Simulation summary

[transition-state theory on optB88-vdW//r2SCAN+rVV10] amorphous Si3N4 with surface densities of 4.3 NH2 and 4.3 NH per nm², reaction benzaldehyde → C7H6O* (in which the surface's Si-N bond parts), 1.16 nm² periodic slab, gas held at 10 Pa (remark: r2SCAN+rVV10 missed its lab check on sticking probabilities; its edge-sharing tetrahedra may be unusually reactive; one patch of a glass that a learned potential made; the product can fall back, so it assumes a further step that takes 1 s; the slab has a lower form): log10 of the net rate per site in s⁻¹, ignoring competing reactions (150 °C) = -7.2, log10 of the net rate per site in s⁻¹, ignoring competing reactions (250 °C) = -6.2, log10 of the net rate per site in s⁻¹, ignoring competing reactions (350 °C) = -6.3, log10 of the net rate per site in s⁻¹, ignoring competing reactions (450 °C) = -7.5
[transition-state theory on r2SCAN+rVV10] Co(0001) (clean surface), reaction MoCl5 → MoCl4* + Cl* at a full inhibitor layer of (dimethylamino)trimethylsilane (bound by SiMe3(NMe2) → SiC5H14N* + ½ H2; 2.0 per nm²), 1.47 nm² periodic slab, gas held at 10 Pa (remark: not checked against measurements; an unconfirmed saddle; the inhibitors move aside, over an unknown barrier; the product can fall back, so it assumes a further step that takes 1 s; with estimated vibrations): log10 of the net rate per site in s⁻¹, ignoring competing reactions (250 °C) = -3.3, log10 of the net rate per site in s⁻¹, ignoring competing reactions (400 °C) = -2.6, log10 of the net rate per site in s⁻¹, ignoring competing reactions (550 °C) = -2.1
[transition-state theory on r2SCAN+rVV10] bare Cu(111), reaction Ru(tmm)(CO)3 → Ru(tmm)(CO)2* + CO* (Ru(tmm)(CO)3 = tricarbonyl(trimethylenemethane)ruthenium) at a full inhibitor layer of methanesulfonic acid (bound by MeSO3H → CH3SO3* + ½ H2; 5.4 per nm²), 1.48 nm² cell, gas at 10 Pa (remark: not checked against measurements; a higher saddle may lie on the way; a surface atom is drawn up, over an unknown barrier; an unconfirmed saddle; the inhibitors move aside, over an unknown barrier; the product can fall back, so it assumes a further step that takes 1 s; the reference layer relaxed to a lower form; with estimated vibrations): log10 of the net rate per site in s⁻¹, ignoring competing reactions (150 °C) = -29.6, log10 of the net rate per site in s⁻¹, ignoring competing reactions (250 °C) = -26.4, log10 of the net rate per site in s⁻¹, ignoring competing reactions (350 °C) = -24.3
[transition-state theory on r2SCAN+rVV10] amorphous Al2O3 film surface with an areal OH density of 7.2/nm², reaction [CHO2]* + MoO2Cl2 → Cl* + [CHO2]MoO2Cl* at a full inhibitor layer of HCOOH (bound by HCOOH + OH* → CHO2* + H2O; 4.5 per nm²), less one molecule per cell,, 1.11 nm² periodic slab, gas held at 10 Pa (remark: not checked against measurements; one patch of a glass that a learned potential made; other bonds change too; the product can fall back, so it assumes a further step that takes 1 s; the slab has a lower form; with estimated vibrations): log10 of the net rate per site in s⁻¹, ignoring competing reactions (250 °C) = -9.5, log10 of the net rate per site in s⁻¹, ignoring competing reactions (400 °C) = -10.4, log10 of the net rate per site in s⁻¹, ignoring competing reactions (550 °C) = -10.9
[transition-state theory on rev-vdW-DF2//r2SCAN+rVV10] methylated amorphous SiO2 (a model of SiOCH), with 2.8 Si-CH3 and 1.4 OH per nm², reaction O-H* + MoCl5 → O-MoCl4* + HCl at a full inhibitor layer of acetic acid (bound by AcOH + OH* → C2H3O2* + H2O; 0.7 per nm²), 1.45 nm² cell, gas at 10 Pa (remark: not checked against measurements; one patch of a glass that a learned potential made; the slab may have a lower form; with estimated vibrations): log10 of the net rate per site in s⁻¹, ignoring competing reactions (250 °C) = -16.3, log10 of the net rate per site in s⁻¹, ignoring competing reactions (400 °C) = -12.9, log10 of the net rate per site in s⁻¹, ignoring competing reactions (550 °C) = -10.7
[transition-state theory on optB88-vdW//r2SCAN+rVV10] Ru(0001) (clean surface), reaction Ru(PhEt)(Et-chd) → Ru(PhEt)* + Et-chd* (Ru(PhEt)(Et-chd) = (1-ethyl-1,4-cyclohexadiene)(ethylbenzene)ruthenium) at a full inhibitor layer of butanethiol (bound by BuSH → C4H9S* + ½ H2; 5.7 per nm²), less one molecule per cell,, 1.57 nm² periodic slab, gas held at 10 Pa (remark: not checked against measurements; from a constrained structure, not a true saddle; the final products' energy is unknown; with estimated vibrations): log10 of the net rate per site in s⁻¹, ignoring competing reactions (150 °C) = -51.3, log10 of the net rate per site in s⁻¹, ignoring competing reactions (250 °C) = -41.5, log10 of the net rate per site in s⁻¹, ignoring competing reactions (350 °C) = -34.9
[transition-state theory on ωB97M-V//r2SCAN+rVV10] amorphous HfO2 film surface with an areal OH density of 6.7/nm², reaction O-H* + GaMe3 → O-GaMe2* + CH4 (GaMe3 = trimethylgallium), 1.19 nm² periodic slab, gas held at 10 Pa (remark: r2SCAN+rVV10 missed its lab check on sticking probabilities; one patch of a glass that a learned potential made): log10 of the net rate per site in s⁻¹, ignoring competing reactions (150 °C) = 2.9, log10 of the net rate per site in s⁻¹, ignoring competing reactions (250 °C) = 2.0, log10 of the net rate per site in s⁻¹, ignoring competing reactions (350 °C) = 1.4, log10 of the net rate per site in s⁻¹, ignoring competing reactions (450 °C) = 1.0
[transition-state theory on ωB97M-V//r2SCAN+rVV10] amorphous TiO2 with 4.1 OH per nm², reaction [C2H5O]* + Ru(tmm)(CO)3 → [C2H5O]Ru(tmm)(CO)2* + CO (Ru(tmm)(CO)3 = tricarbonyl(trimethylenemethane)ruthenium) at a full inhibitor layer of ethanol (bound by EtOH + OH* → C2H5O* + H2O; 4.1 per nm²), 1.46 nm² cell, gas at 10 Pa (remark: not checked against measurements; an unconfirmed saddle; one patch of a glass that a learned potential made; the separated products may be too high; with estimated vibrations): log10 of the net rate per site in s⁻¹, ignoring competing reactions (150 °C) = -11.3, log10 of the net rate per site in s⁻¹, ignoring competing reactions (250 °C) = -9.3, log10 of the net rate per site in s⁻¹, ignoring competing reactions (350 °C) = -8.0
[transition-state theory on rev-vdW-DF2//r2SCAN+rVV10] amorphous Ta2O5 film surface with an areal OH density of 4.7/nm², reaction O-H* + Hf(NMe2)4 → O-Hf(NMe2)3* + HNMe2 (Hf(NMe2)4 = tetrakis(dimethylamido)hafnium) at a full inhibitor layer of ethanol (bound by EtOH + OH* → C2H5O* + H2O; 4.7 per nm²), less one molecule per cell,, 1.27 nm² periodic slab, gas held at 10 Pa (remark: not checked against measurements; an upper limit; one patch of a glass that a learned potential made; the slab has a lower form; with estimated vibrations): log10 of the net rate per site in s⁻¹, ignoring competing reactions (150 °C) = 4.1, log10 of the net rate per site in s⁻¹, ignoring competing reactions (250 °C) = 4.1, log10 of the net rate per site in s⁻¹, ignoring competing reactions (350 °C) = 4.0
[transition-state theory on rev-vdW-DF2//r2SCAN+rVV10] W(110) (clean surface), reaction [C2H3N3]* + Mo(CO)6 → [C2H3N3]Mo(CO)5* + CO at a full inhibitor layer of 1,2,4-triazole (bound by triazole → C2H3N3*; 2.7 per nm²), 1.48 nm² periodic slab, gas held at 10 Pa (remark: not checked against measurements; with estimated vibrations): log10 of the net rate per site in s⁻¹, ignoring competing reactions (150 °C) = 3.5, log10 of the net rate per site in s⁻¹, ignoring competing reactions (250 °C) = 1.5, log10 of the net rate per site in s⁻¹, ignoring competing reactions (350 °C) = 1.7
[transition-state theory on r2SCAN+rVV10] bare Mo(110), reaction [C2H5O]* + Hf(NMe2)4 → NMe2* + [C2H5O]Hf(NMe2)3 (Hf(NMe2)4 = tetrakis(dimethylamido)hafnium) at a full inhibitor layer of ethanol (bound by EtOH → C2H5O* + ½ H2; 5.9 per nm²), less one molecule per cell,, 1.54 nm² cell, gas at 10 Pa (remark: not checked against measurements; from a constrained structure, not a true saddle; the reference layer relaxed to a lower form; the separated products may be too high; the top may be a constrained point on the way into the layer; with estimated vibrations): log10 of the net rate per site in s⁻¹, ignoring competing reactions (150 °C) = -26.2, log10 of the net rate per site in s⁻¹, ignoring competing reactions (250 °C) = -22.4, log10 of the net rate per site in s⁻¹, ignoring competing reactions (350 °C) = -19.8
[transition-state theory on r2SCAN+rVV10] Cu native-oxide surrogate, Cu2O(100) with 5.6 bridging OH per square nanometer, reaction pyridine → C5H4N* + H* (by C-H scission), 1.43 nm² periodic slab, gas held at 10 Pa (remark: this method missed its lab check on sticking probabilities; a by-product's leaving isn't counted; the product can fall back, so it assumes a further step that takes 1 s): log10 of the net rate per site in s⁻¹, ignoring competing reactions (150 °C) = -8.8, log10 of the net rate per site in s⁻¹, ignoring competing reactions (250 °C) = -8.6, log10 of the net rate per site in s⁻¹, ignoring competing reactions (350 °C) = -9.1, log10 of the net rate per site in s⁻¹, ignoring competing reactions (450 °C) = -9.5
[transition-state theory on optB88-vdW//r2SCAN+rVV10] Pt(111) (clean surface), reaction [C2H4O]H* + MoCl5 → [C2H4O]MoCl4* + HCl at a full inhibitor layer of ethanol (bound by EtOH → C2H5O* + ½ H2; 4.2 per nm²), 1.67 nm² periodic slab, gas held at 10 Pa (remark: not checked against measurements; the reference layer relaxed to a lower form; with estimated vibrations): log10 of the net rate per site in s⁻¹, ignoring competing reactions (250 °C) = -2.0, log10 of the net rate per site in s⁻¹, ignoring competing reactions (400 °C) = -1.9, log10 of the net rate per site in s⁻¹, ignoring competing reactions (550 °C) = -1.7
[transition-state theory on optB88-vdW//r2SCAN+rVV10] clean TiN(100) surface, reaction Si(nPr)Cl3 → SiC3H7Cl2* + Cl* (Si(nPr)Cl3 = trichloro(propyl)silane), 1.16 nm² periodic slab, gas held at 10 Pa (remark: r2SCAN+rVV10 missed its lab check on sticking probabilities; its electronic state is in doubt; with estimated vibrations): log10 of the net rate per site in s⁻¹, ignoring competing reactions (150 °C) = -1.9, log10 of the net rate per site in s⁻¹, ignoring competing reactions (250 °C) = 0.9, log10 of the net rate per site in s⁻¹, ignoring competing reactions (350 °C) = 2.1, log10 of the net rate per site in s⁻¹, ignoring competing reactions (450 °C) = 1.7
[transition-state theory on rev-vdW-DF2//r2SCAN+rVV10] wz-CoO(0001) with 5.7 bridging OH nm⁻², as a model of the native oxide on cobalt, reaction MoCl5 → MoCl4* + Cl* at a full inhibitor layer of acetic acid (bound by AcOH + OH* → C2H3O2* + H2O; 5.7 per nm²), 1.40 nm² periodic slab, gas held at 10 Pa (remark: not checked against measurements; a higher saddle may lie on the way; a surface atom is drawn up, over an unknown barrier; from a constrained structure, not a true saddle; its electronic state is in doubt; the adsorbed precursor is ionized, so this holds only at about one per cell; the constraint may raise the top; this method nearly closes the oxide's gap; with estimated vibrations): log10 of the net rate per site in s⁻¹, ignoring competing reactions (250 °C) = -20.7, log10 of the net rate per site in s⁻¹, ignoring competing reactions (400 °C) = -16.2, log10 of the net rate per site in s⁻¹, ignoring competing reactions (550 °C) = -13.4
[transition-state theory on HSE06-D3(BJ)//r2SCAN+rVV10] AlN(0001) with 0.75 ML NH2 + 0.25 ML NH3 on the surface Al atoms, reaction Ru(acac)2(CO)2 → Ru(acac)2(CO)* + CO (Ru(acac)2(CO)2 = bis(acetylacetonato)dicarbonylruthenium), 1.00 nm² periodic slab, gas held at 10 Pa (remark: r2SCAN+rVV10 missed its lab check on sticking probabilities; crowded by its periodic images; the polar slab has an unscreened field; with estimated vibrations): log10 of the net rate per site in s⁻¹, ignoring competing reactions (150 °C) = -18.4, log10 of the net rate per site in s⁻¹, ignoring competing reactions (250 °C) = -15.7, log10 of the net rate per site in s⁻¹, ignoring competing reactions (350 °C) = -13.9, log10 of the net rate per site in s⁻¹, ignoring competing reactions (450 °C) = -12.5